Simulation summary

Si(111) with every top Si atom bearing a single H, etch step (*Si)SiI3 + I(g) → *Si• + SiI4(g) (I• breaking the last Si-Si back bond), cell area 1.15 nm² by r2SCAN+rVV10 (remark: its electronic state is in doubt) → zero-point correction to the activation barrier from the adsorbed state -0.04 eV
α-cristobalite SiO2(101) with 4.9 single silanols per nm², reaction O-Sn(NMe2)3* + H2O + H2O → O-Sn(NMe2)2(OH)* + HNMe2 + H2O (co-reactant's ligand exchange; following O-H* + Sn(NMe2)4 → O-Sn(NMe2)3* + HNMe2; the grafted Sn is bonded to one O of the surface), 1.63 nm² cell by r2SCAN+rVV10 → zero-point energy correction to the activation energy from the adsorbed state -0.12 eV, zero-point vibrational contribution to the energy of the activated complex, relative to the separated reactants 0.11 eV, zero-point correction to the co-adsorption energy of both molecules before reaction 0.22 eV, change in zero-point energy from the separated reactants to the separated products 0.07 eV